Calculations on Zr4AlAs (P4/mcc) with r²SCAN yield an enthalpy of formation of -0.73 eV atom⁻¹.

With PET-MAD-S 1.6 (machine-learned potential), we obtain for a neutral missing Mg atom (next to 4 Ag and 10 Mg) in GaAg2Mg6 (P-3m1, trigonal) (36-atom cell, from the pure elements) a formation enthalpy of 0.20 eV.

Calculations on a neutral missing S atom in Zn4SSeTe2 (Pmm2, orthorhombic) (32-atom cell) with HSE yield an average outward displacement of the defect's nearest neighbors of 0.005 Å and a max. displacement of host atoms of 0.728 Å.

Calculations on a (100) slab of NiNbTa (Fddd, orthorhombic) (6.3 Å film) with r²SCAN yield a theoretical band gap of 0.00 eV.

With HSE, we obtain for a neutral Si interstitial in Y2Ir4GeSi3 (P-4m2) (30-atom cell) a DOS near E_F (about ±0.4 eV) of 0.305 states/eV per atom.

Calculations on the (001) surface of HfFeGe (P4/nmm) (6.2 Å film) with HSE yield an ionization potential (IP) of 3.77 eV.

Calculations on the (100) surface of YPd2Ga (Pnma) (3.6 Å film) with r²SCAN yield an E_surf of 1.40 J/m².

With GGA-PBEsol, we obtain for Ge substituting for Ga (site 3 of 3) in Al2Ga5As7 (Imm2, orthorhombic) (1 in 10) a theoretical largest eigenvalue gap in the neighborhood of the Fermi level of 0.397 eV and a theoretical E_gap (HOMO-LUMO) of 0.000 eV.

With PET-OMAD-S (machine-learned potential), we obtain for Y2Pt6P (R-3m) a mean atomic volume of 17.1 A^3/atom.

With PET-MAD-S 1.6 (machine-learned potential), we obtain for Hf3Zr3GaBi2 (P-62m) a C44 of 59.09 GPa, a Poisson's ratio from the Hill-averaged bulk and shear moduli of 0.286, a longitudinal sound speed in the polycrystalline material of 3.981 km s⁻¹, a transverse sound velocity v_t of the polycrystalline aggregate of 2.179 km s⁻¹ and a Debye temperature Θ_D from the average sound velocity of 256.2 K.

With OFR2, we obtain for Bi5Hf4Sb3 (Fmm2, orthorhombic) a ΔH_mix relative to HfSb2 (P4/nmm) and HfBi2 (P4/nmm) of 2.660 meV atom⁻¹.

Calculations on a (11-20) slab of HgCaO2 (R-3m, rhombohedral) (7.1 Å film) with MACE-MPA-0+D3(BJ) (machine-learned potential) yield an E_surf of 0.83 J/m².